First-principles data

compound	space group	case	functional	remark	result
acac-release step SiH₂OC(CH₃)(CHC(CH₃)(O))* ⟶ acac* + SiH₂* at the Ru(10-11) surface	-	acac: acetylacetonate	r2SCAN+rVV10//rev-vdW-DF2	not checked against measurements	reaction energy relative to isolated adsorbed species, without coadsorbate interactions -0.81 eV
amorphous In-Ga oxide (In:Ga = 2:1)	-	In atom (bonded to 5 O; to 6 O without the defect; 2.59 Å from the defect) at an O vacancy (charge 0; the missing O was bonded to 2 In and 1 Ga; nearest metals Ga at 1.6 Å, In at 2.0 Å, In at 2.6 Å, In at 3.1 Å and In at 3.4 Å)	r2SCAN	not checked against measurements; a learned potential made the glass; with the core hole its sign may differ	initial-state chemical shift of the In 1s binding energy from its mean in the defect-free film 0.28 eV; change in the atom's initial-state In 1s binding energy on introducing the defect 0.21 eV
dried amorphous SiO₂ substrate with exposed, strained silicon sites and 1.4 × 10¹⁴ free OH groups per cm²	-	C atom (bonded to 3 C and Ru; one of 3 alike) of intact adsorbed (2,4-dimethylpentadienyl)(ethylcyclopentadienyl)ruthenium, coverage 0.69 per nm²	HSE06 ΔSCF on r2SCAN+rVV10 geometries	not checked against measurements; one small patch, and a learned potential made the glass; the surface is metastable, as it has a lower form	core-level C 1s binding-energy shift (relative to C bonded to 3 C and Ru in gaseous Ru(EtCp)(dmpd), a mean over 3 such atoms) 1.81 eV
tetragonal HfSiO₄	I4₁/amd	complex of a substitutional F impurity at the O site and a substitutional La impurity at the Hf site (F_O–La_Hf), charge -1, spin 1/2, about Cs symmetry, nucleus: La with 7 O at 2.31 to 2.46 Å and 1 F at 2.42 Å, part of the defect, 4.18 Å from the atom with the most spin	PBEsol on HSE06 geometries	this charge is never the stable one	N↑ − N↓ in the atom's Voronoi cell 0.000 electrons